alpha-cristobalite SiO₂(101) with 4.9 surface Si-H sites/nm², reaction Si-H* + BuSH → Si-SBu* + H2 (BuSH = butanethiol), 1.63 nm² surface unit cell
functional: HSE06-D3(BJ)//r²SCAN+rVV10
remark: r2SCAN+rVV10 missed its lab check on barriers
activation barrier (from the adsorbed state): 2.02 eV
transition-state energy (relative to the separated reactants): 1.53 eV

N1 Ti1 (Fm-3m), V_Ti–Cl complex, Cl coordination: 6 N + 4 Ti
functional: r2SCAN meta-GGA
remark: rough, from a coarse k-mesh
relaxation volume: 10.2 Å³

β-Si₃N₄(0001) slab carrying 6.0 OH and 6.0 NH surface groups per nm², MoO2Br2 adsorbed, 1.50 nm² surface unit cell
functional: ωB97M-V//r²SCAN+rVV10
remark: not checked against measurements; the slab has a lower form
molecular adsorption energy (negative if bound): -0.78 eV

Mo (501) surface (Im-3m), unreconstructed (100) vicinal
functional: LDA on rescaled PBEsol geometries
remark: not checked against measurements
surface energy: 3.66 J/m2
expt.: Mo (Im-3m): mean surface energy = 1.96 J/m² (solid at melting point)

O_i defect in amorphous In-Zn oxide, cation ratio In:Zn = 1:2, at a site where it rests at charge 0 as a peroxide ion, with O bonded to In at 2.18 Å, In at 2.23 Å, In at 2.32 Å, and O bonded to Zn at 2.02 Å, Zn at 2.05 Å, Zn at 2.27 Å, Fermi level at the conduction band minimum, against ½O2
functional: HSE06 hybrid DFT
remark: a learned potential made the glass; not checked against measurements, and a related check on crystals missed; one site in one model
formation energy (charge -2): -0.36 eV

pristine Ru(0001), surface Ru atom (bonded to 9 Ru, and to Mo of the adsorbate; 0.1 Å above the adsorbate-free surface's top heavy atom) beside the adsorbed product of the step MoO2Cl2 → MoOCl2* + O*, adsorption density 0.99 nm⁻²
functional: RPBE ΔSCF on r²SCAN+rVV10 geometries
remark: its lab check passed, but had no case like this; the product may have lower forms
core-level Ru 3d5/2 binding energy (from the Fermi level, calibrated to one measured line): 279.86 eV
core-level Ru 3d5/2 binding-energy shift (relative to the substrate's own line): -0.13 eV

CH₂N(CH)CHC* → CH₂N(C)CHC* + H* step on the Ni-terminated δ-Ni₂Si(100) slab (axes b < a < c)
functional: rev-vdW-DF2
remark: this method missed its lab check
activation barrier from the adsorbed reactant: 0.69 eV

amorphous In-Ga-Zn-O (In:Ga:Zn = 1:3:2), O atom (bonded to 1 In, 1 Ga and 1 Zn; 2.95 Å from the defect) (the higher in coupling of 2 such) at an O vacancy holding one H (charge +1; as H on metal; the missing O was bonded to 2 In, 1 Ga and 1 Zn; nearest metals Ga at 1.7 Å, In at 2.1 Å, In at 2.6 Å, Zn at 2.6 Å and Ga at 3.7 Å)
functional: r2SCAN meta-GGA
remark: such values missed their lab check; a learned potential made the glass
quadrupole coupling C_Q of ¹⁷O: 5.99 MHz
field-gradient asymmetry η: 0.20